Simulation summary

beta-gallium oxide, As$_{\mathrm{i}}$ center, net charge +5 e by DFT (PBEsol) -> distance between As and its 2 nearest O neighbours 1.84 Å, k$_{stretch}$(As–O) for the 2 nearest O atoms 10.2 eV/Å², As–O distance (3rd to 6th nearest O atoms) 1.87 Å, As–O stretching force constant for the 3rd to 6th nearest O atoms 6.8 eV/Å²
monoclinic hafnium oxide, As$_{\mathrm{i}}$ center, net charge +3 e by DFT (r2SCAN) -> separation between arsenic and its 4th closest neighboring oxygen atom 2.45 Å, k$_{stretch}$(As–O) for the 4th nearest O -0.6 eV/Å², distance between As and its nearest Hf neighbour 2.48 Å, As–Hf stretching force constant for the nearest Hf atom 16.9 eV/Å²
MgO in Fm-3m, interstitial As, charge -1 by DFT (r2SCAN) -> distance between As and its nearest O neighbour 1.79 Å, As–O stretching force constant for the nearest O atom 26.0 eV/Å², distance between As and its 3 nearest Mg neighbours 2.26 Å, k$_{stretch}$(As–Mg) for the 3 nearest Mg atoms 13.6 eV/Å²